DFT results

| compound | space group | case | method | remark | dissolution energy of W with elemental bulk W and Hf as reference states [eV] |
|---|---|---|---|---|---|
| hafnium monocarbide | Fm-3m | W_Hf | PBEsol on r2SCAN geometries | not checked against measurements | 1.74 |